First-principles data

crystal, symmetry, theory, formation energy [eV/atom]
AlIn5YN7, #160, SevenNet-l3i5 (machine-learned potential), -0.2